Te5Se3O18 (space group R3) / HSE06+D3(BJ) (remark: doubtful: it includes the strain energy of another functional's geometry) / alloy formation enthalpy from the R-3 parent compounds Te4O9 and Se4O9 -29.70 meV atom⁻¹